Q: What does harmonic transition-state theory on rev-vdW-DF2 give for the reaction Mo(Cp)* + H* → Mo* + CpH* on Mo(110) (remark: this method missed its lab check on barriers; the saddle is only one stage's, and another may be higher; the barrier may be far too high, as the path may not begin at the reactant's lowest pose; DFT didn't follow the whole path)?
A: The common logarithm of the rate constant of the forward reaction in s⁻¹ per site, at 200 °C and unit coverages is 2.1, the common logarithm of the rate constant of the forward reaction in s⁻¹ per site, at 300 °C and unit coverages is 3.9, the common logarithm of the rate constant of the forward reaction in s⁻¹ per site, at 400 °C and unit coverages is 5.2 and the log10(k$_{rev}$/s⁻¹) at 300 °C, per site at unit coverages is 10.8.

Q: What does DD-r2SCAN give for P on O's site in InGaZnO4 [P2/m] (with its cations ordered, in its lowest form at each charge) (remark: its two charges lie on unlike sites or axes; not checked against measurements)?
A: The (1+/1-) transition level above the valence band is 3.11 eV, the dε(+1/-1)/dP, referenced to the VBM is -3 meV/GPa and the pressure coefficient of the depth of the (+1/-1) charge transition level below the conduction band edge is 26 meV/GPa.

Task: estimate the dielectric-dependent r2SCAN hybrid on r2SCAN geometries result for interstitial B at the 90° Shockley partial in Si [Fd-3m] (Burgers vector 1/6⟨112⟩, line along ⟨110⟩, glide plane (111), core structure: glide set, with the single-period reconstruction, one defect per 15.4 Å of line) (remark: the same calculation in r2SCAN missed its lab check).
Answer: defect–dislocation binding energy at midgap E$_F$, q = 0 at the core and q = +1 in the bulk, positive for attraction 2.20 eV

Q: What does HSE06 on r2SCAN geometries give for a Zn atom (bonded to 5 O; 2.65 Å from the defect) at an O vacancy holding two H (charge +2; as one H on metal and a hydroxyl; the missing O was bonded to 2 In and 1 Ga; nearest metals In at 2.1 Å, In at 2.4 Å, Ga at 2.4 Å, Ga at 3.2 Å and Zn at 3.5 Å) in amorphous phase of In-Ga-Zn-O with 3:1:2 cation stoichiometry (remark: such values missed their lab check; a learned potential made the glass)?
A: The ⁶⁷Zn quadrupolar coupling constant C_Q is 25.6 MHz.

Task: estimate the ωB97X-D3(BJ) result for gaseous GeH2(AsH3) (name: (arsine)dihydridogermanium).
Answer: zero-point energy 1.055 eV, smallest harmonic wavenumber 138 1/cm and highest harmonic vibrational frequency 2338 1/cm

Task: estimate the HISS result for Ge on Si's site next to a vacancy of N in beta-Si3N4 [P63/m] (on the N site with 3 Si neighbours at a mean 1.74 Å, net spin 0 μB at charge -1 and 1 μB at charge -2, in a metastable form at charge -1) (remark: this method missed its lab check).
Answer: (1-/2-) double acceptor level above the valence band 5.31 eV and (1-/2-) double acceptor level below the conduction band 1.31 eV

Q: What does transition-state theory on rev-vdW-DF2//r2SCAN+rVV10 give for the reaction O-H* + Ru(acac)3 → O-Ru(acac)2* + Hacac (Ru(acac)3 = tris(acetylacetonato)ruthenium) on amorphous Ta$_2$O$_5$ surface with an OH density of 4.7 nm⁻² (in-plane cell area 1.27 nm², pressure of the gas 10 Pa) (remark: not checked against measurements; one patch of a glass that a learned potential made; the slab has a lower form)?
A: The Arrhenius activation energy for product desorption into the gas phase at 250 °C is 1.44 eV and the log10 of the rate coefficient for desorption of the gaseous product in s⁻¹ at 250 °C is 4.5.

Task: estimate the ωB97M-V//ωB97X-D3(BJ) result for dissociative electron ionisation of isolated WF$_5$(SH) (products: WF$_5$, SH⁺, 2 e⁻) (remark: not checked against measurements).
Answer: 0 K thermochemical limit for the reaction 12.55 eV

Task: estimate the r2SCAN+rVV10//rev-vdW-DF2 result for the loss of one H atom from adsorbed PH$_2$ to the Co(0001) surface, leaving PH* and H* (remark: the same calculation in rev-vdW-DF2 missed its lab check; the saddle is mainly another motion than the bond's breaking).
Answer: forward barrier E$_a$,fwd, referenced to the adsorbed reactant 0.12 eV

Q: What does r2SCAN with a full core hole give for an O atom (neighbours Zn at 1.94 Å (which has 4 O), In at 2.16 Å (6 O), In at 2.20 Å (5 O)) in amorphous In-Ga-Zn oxide (In:Ga:Zn = 5:1:6) (defect-free, quenched sample 1, 1 eV broadening, energy scale calibrated to ZnO's measured peak) (remark: such values missed their lab check; a learned potential made the glass)?
A: The E$_{onset}$ (O K-edge, σ = 0.25 Mb) is 530.95 eV, the absorption-weighted mean photon energy ⟨E⟩ at the O K edge from 528 to 548 eV is 538.22 eV, the location of the 1st of 4 maxima in the O K-edge absorption cross-section is 532.8 eV, the O K-edge XAS peak position (peak 2 of 4) is 536.1 eV, the O K-edge XAS peak energy E$_{peak}$ (3rd of 4) is 538.7 eV and the X-ray absorption peak energy E$_p$ (O K edge, 4th of 4 peaks) is 542.6 eV.

Q: What does r2SCAN+rVV10//rev-vdW-DF2 give for the loss of one H atom from adsorbed CHCHCHCC to the Ru(10$\bar{1}$1) surface, leaving CCHCHCC* and H* (remark: not checked against measurements)?
A: The reaction energy with each species adsorbed separately is -0.30 eV.

Task: estimate the CCSD(T)//ωB97X-D3(BJ) result for the gas-phase dissociation 1-C6H12 → CH3CH2CH2CHCHCH2 + H (parent molecule: 1-hexene) (remark: not checked against measurements).
Answer: bond dissociation energy (BDE) at 0 K 3.61 eV

Task: estimate the r2SCAN+rVV10//rev-vdW-DF2 result for the reaction Ti(CH3CH(CH3)O)4* + H* → Ti(CH3CH(CH3)O)3* + CH3CH(CH3)OH* on N/Ti-terminated TiN(100) (remark: the same calculation in rev-vdW-DF2 missed its lab check; the saddle is only one stage's, and another may be higher; DFT didn't follow the whole path).
Answer: activation energy relative to the separately adsorbed reactants 2.01 eV

Q: What does a mean-field microkinetic model on optB88-vdW//rev-vdW-DF2 (worse than guessing on published processes) give for thermal ALD of Ir on Ir(211) from IrCp(CO)2, then O2, then H2 (doses: 10 Pa for 2 s then 100 Pa for 10 s then 100 Pa for 10 s, with 5 s purges) (remark: this model missed its lab check; every site acts as a step edge in the model; the precursor already loosens a ligand as it lands; the model has no sink for the precursor's carbon, so any that stays limits growth; no sign that the precursor is stable; the window has gaps; near this end, the outcome rests on a by-product's vapour pressure, which is very unsure)?
A: The high-temperature end of the ALD window for a scan from 50 to 400 °C is 400 °C.

Task: estimate the LAK on r2SCAN geometries result for R3m-structured InGaZnO$_4$ with 7.7×10²⁰ Hf atoms per cubic centimeter in place of 6.25% of its Ga atoms (crystalline, Ga and Zn in distinct layers, ordered neutral dopants, lattice constants fixed at pristine r2SCAN values, SOC neglected) (remark: the same calculation in HSE06 missed its lab check).
Answer: Burstein–Moss shift ΔE$_{BM}$ (undoped host, rigid bands, same electron concentration) 0.979 eV, rigid-band electron optical effective mass of the undoped host at equal carrier density 0.394 m₀ and unscreened Drude plasma frequency of the pure host with equivalent rigid-band electron doping 1.64 eV

Q: What does RPBE//rev-vdW-DF2 give for Al(CH$_3$CH(CH$_2$)CH$_3$)Br$_2$(ads) on Al$_3$Ti(110) with outermost Al layer (remark: the same calculation in rev-vdW-DF2 missed its lab check on binding energies)?
A: The ΔG$_{ads}$ (harmonic approximation, 200 °C, 10 Pa) is 0.61 eV, the ΔG$_{ads}$ (harmonic approximation, 300 °C, 10 Pa) is 0.89 eV and the ΔG$_{ads}$ (harmonic approximation, 400 °C, 10 Pa) is 1.17 eV.

Task: estimate the transition-state theory on ωB97M-V//r2SCAN+rVV10 result for the reaction OH* + FC6H4NH2 → C6H5FN* + H2O on amorphous HfO$_2$ surface with an OH density of 6.7 nm⁻² (in-plane cell area 1.19 nm², pressure of the gas 10 Pa) (remark: r2SCAN+rVV10 missed its lab check on sticking probabilities; a lower path may exist; one patch of a glass that a learned potential made).
Answer: log10(net TOF / s⁻¹) at 150 °C, without competing reactions -5.0, log10(net TOF / s⁻¹) at 250 °C, without competing reactions -1.5, log10(net TOF / s⁻¹) at 350 °C, without competing reactions -0.7 and log10(net TOF / s⁻¹) at 450 °C, without competing reactions -0.2

Q: What does r2SCAN+rVV10 give for the reaction O-H* + HfCp2Cl2 → O-Hf(C5H5)Cl2* + CpH (HfCp2Cl2 = dichlorobis(cyclopentadienyl)hafnium) at a full inhibitor layer of acetic acid (bound by AcOH + OH* → C2H3O2* + H2O; 3.4 per nm²), less one molecule per cell, on amorphous SiO$_2$ surface with an OH density of 4.1 nm⁻² (slab cell with a surface area of 1.45 nm²) (remark: one patch of a glass that a learned potential made; the slab has a lower form)?
A: The Bader charge of the reacting O atom at the transition state is -1.49 e, the Bader charge of the reacting H atom at the transition state is 0.45 e, the Bader charge of the reacting Hf atom at the transition state is 2.37 e and the Bader charge of the reacting C atom at the transition state is -0.19 e.

Task: estimate the B3LYP-D4/C-PCM result for the third intermediate in the aqueous cleavage of the Si-Si bond of Si(OH)3-SiH3 (a cluster model of silicon) by water (2 further explicit waters, in pure water, associative path; at this point: with the bond broken and a new group on the center) (remark: a structure keeps a stray imaginary mode).
Answer: r(Si–Si_leaving) 4.155 Å

Task: estimate the a collision-limit estimate on ωB97M(2)//PBE0-D3(BJ) result for the gas-phase reaction BMe(NMe2)2 → B(NMe2)2 + Me (remark: not checked against measurements).
Answer: log10 of the upper limit to the high-pressure-limit rate constant (s⁻¹) at 200 °C -28.2, log10 of the upper limit to the high-pressure-limit rate constant (s⁻¹) at 300 °C -20.1 and log10 of the upper limit to the high-pressure-limit rate constant (s⁻¹) at 400 °C -14.3

Q: What does r2SCAN+rVV10 give for monoclinic Hf$_{0.5}$Zr$_{0.5}$O$_2$, space group P21/c, doped with aluminum (6.25% of cation sites) and containing 1.56% compensating oxygen vacancies (coherent with the (001) plane of the polar phase at -2% biaxial strain, in its own most stable orientation, one SQS supercell (Hf$_{15}$Zr$_{15}$Al$_2$O$_{63}$)) (remark: not checked against measurements)?
A: The calculated band gap (counting any defect levels) is 4.2 eV.

Task: estimate the r2SCAN+rVV10//rev-vdW-DF2 result for *AlH$_2$Cl → *AlH$_2$ + *Cl on the Al/Rh-terminated RhAl(110) facet (remark: the same calculation in rev-vdW-DF2 missed its lab check).
Answer: forward barrier E$_a$,fwd, referenced to the adsorbed reactant 0.74 eV and apparent activation barrier, referenced to the gas-phase reactant -2.90 eV

Task: estimate the ωB97M-V//ωB97X-D3(BJ) result for gaseous SOBr (name: bromooxosulfur) (remark: not checked against measurements; a ground state's spin is unsure).
Answer: electron affinity (adiabatic) 2.02 eV

Q: What does transition-state theory on r2SCAN+rVV10 give for the reaction Si-H + CH3OH → Si-OCH3 + H2 of one molecule with one Si-H bond in a-SiN:H with 20 at.% H (Si$_{44}$N$_{62}$H$_{26}$ model) (one representative 1.48 Å bond, attacked Si coordinated by 1 H and 3 N, leaving H by 1 Si) (remark: not checked against measurements; the glass is a bond-switching model; no tunnelling or back reaction)?
A: The log₁₀(k$_0$/s⁻¹) at 25 °C, with the zero-point term absorbed into the prefactor k$_0$ is 14.8, the log₁₀ k (k in s⁻¹, from the reactant complex, 400 °C) is -1.6, the log10 of the reaction rate per bond in s⁻¹ at 400 °C, in equilibrium with the gas at 1 bar is -11.9, the log₁₀(k$_0$/s⁻¹) at 400 °C, with the zero-point term absorbed into the prefactor k$_0$ is 13.6, the log₁₀ k (k in s⁻¹, from the reactant complex, 900 °C) is 4.6 and the log10 of the reaction rate per bond in s⁻¹ at 900 °C, in equilibrium with the gas at 1 bar is -5.2.

Q: What does PBE0-D3(BJ) on r2SCAN+rVV10 geometries give for one HCl molecule in Si$_{32}$P$_4$O$_{74}$ supercell representing PSG with Si/P = 8 (most stable site in a single supercell, center 3.03 Å from the nearest unperturbed host atom, shortest guest–host distance d(H–O) = 1.78 Å) (remark: not checked against measurements; the glass is a bond-switching model; for the intact gas, which may also react with the glass)?
A: The solution energy E$_{sol}$ (gas-phase reference, negative = bound) is -0.45 eV.

Q: What does r2SCAN-D4//ωB97X-D3(BJ) give for the gas-phase dissociative ionization e⁻ + GeH3(NEtMe) → GeH2(NEtMe) + H⁺ + 2 e⁻ (remark: not checked against measurements)?
A: The 0 K thermochemical limit for the reaction is 16.78 eV.

Task: estimate the DFT (PBEsol) result for Ti5CuSb3 [P63/mcm] (r2SCAN structure).
Answer: average Fermi velocity 2.79 ×10⁵ m/s

Task: estimate the ωB97M-V/C-PCM//B3LYP-D4 result for the aqueous cleavage of the Si-N bond of Si(OSiH3)2(OH)-NHSiH3 (a cluster model of silicon oxynitride) by H3PO4 (3 further explicit waters, etchant at 1 mol/L, associative path) (remark: this method missed its lab check; ωB97M-V's Si-N barriers are far below those from measured etch rates).
Answer: free energy of activation ΔG$_{act}$ (25 °C, max. rise from reactants or any prior minimum) 42.8 kJ mol⁻¹ and log10 of the reaction rate per bond in 1/s from the Eyring equation at 25 °C with 1 M etchant 5.3

Q: What does r2SCAN-D4//ωB97X-D3(BJ) give for the gas-phase ion-pair formation e⁻ + MoCl3(OEt) → MoCl2(OEt)⁺ + Cl⁻ + e⁻ (remark: not checked against measurements)?
A: The 0 K thermochemical limit for the reaction is 7.72 eV.

Task: estimate the rev-vdW-DF2 result for AlF* on Rh(211) (lateral cell area: 1.07 nm²) (remark: not checked against measurements; the surface itself rearranges).
Answer: ΔE$_{ads}$ per adsorbate (mean, 16.9 nm^-2, negative = exothermic) -3.30 eV

Task: estimate the r2SCAN+rVV10 result for a short-circuited NbN(111)/ZnO(0001)/NbN(111) capacitor with a wurtzite film and N-terminated electrodes (8 cation planes thick, rock-salt NbN strained to fit the film, abrupt single-domain model, at the interface that the polarization points away from) (remark: not checked against measurements; an electrode reconstructed).
Answer: area-normalised count of contacts from film oxygen to electrode niobium 11.1 per nm², minimum distance between O in the film and Nb in the electrode 2.25 Å and mean contact distance between the film's oxygen and the electrode's niobium atoms 2.25 Å

Task: estimate the ωB97M-V//ωB97X-D3(BJ) result for loss of NO from gas-phase Ir(CO)$_3$(NO)⁺ to form Ir(CO)$_3$⁺ (remark: not checked against measurements; far from the other functionals).
Answer: dissociation energy at 0 K 1.47 eV